DFT results

Calculations on HfScB₄ in #191 with DFT (PBEsol) yield an intrinsic resistivity at 300 K of 6.9 micro-ohm cm.
With DFT (PBEsol), we obtain for PtNiCu₆ in #123 an intrinsic resistivity at 300 K of 3.6 micro-ohm cm.
Calculations on Hf2CB in P4/nmm with DFT (PBEsol) yield an intrinsic resistivity at 300 K of 10.0 micro-ohm cm.
Calculations on MnP-type NiSi in Pnma (+4.5% biaxial strain in the (001) plane) with DFT (r2SCAN) yield an intrinsic resistivity at 300 K of 10.9 micro-ohm cm. As measured, unstrained NiSi (Pnma) has a resistivity of 14 μΩ cm.
With DFT (r2SCAN), we obtain for Ti₄SnC₂Se in #187 an intrinsic resistivity at 300 K of 27.9 micro-ohm cm.
With DFT (PBEsol), we obtain for WIr₃ in #221 an intrinsic resistivity at 300 K of 17.5 micro-ohm cm.
Calculations on CaMg2Ni2 in I4/mmm with DFT (r2SCAN) yield an intrinsic resistivity at 300 K of 11.4 micro-ohm cm.
Calculations on RhZnCu4 in F-43m (on the lattice of RhAuCu4) with DFT (PBEsol) yield an intrinsic resistivity at 300 K of 16.9 micro-ohm cm.
With DFT (PBEsol), we obtain for TaNiGa in #107 an intrinsic resistivity at 300 K of 15.5 micro-ohm cm.
With DFT (PBEsol), we obtain for Ta₂Nb₃VN₆ in #187 an intrinsic resistivity at 300 K of 24.0 micro-ohm cm.
Calculations on V₂PdCu in #123 (in the unit cell of V₂NiCu) with DFT (PBEsol) yield an intrinsic resistivity at 300 K of 17.5 micro-ohm cm.
With DFT (PBEsol), we obtain for Sr2CaAl in P4/mmm an intrinsic resistivity at 300 K of 32.5 micro-ohm cm.